Simulation summary

Ga₅N₂As₃ [R3m]
functional: PBEsol
minimum optical phonon frequency ω_min at the Γ point (imaginary modes negative): 44.53 cm-1

Y₃ZnCu₂ [P4/mmm]
functional: r2SCAN
electronic DOS in a window of about ±0.2 eV centered on the Fermi energy: 0.628 states/eV per atom
directionally averaged bare plasma frequency: 4.293 eV
intraband plasma frequency ωp (E ∥ ab): 4.418 eV
ħω_p,c: 4.033 eV
(ρλ)_avg over directions: 13.77 10⁻¹⁶ Ω m²
(ρλ)_ab: 12.87 10⁻¹⁶ Ω m²

NbVO₅ [Ama2]
functional: r2SCAN
remark: without LO-TO splitting
highest phonon wavenumber at q = 0 (without LO–TO splitting): 1053 cm-1

ScAgGa [P6̄m2], uniaxial [11̄00] strain of +1.5%, laterally clamped
functional: HISS
remark: without LO-TO splitting
highest phonon wavenumber at q = 0 (without LO–TO splitting): 211 cm-1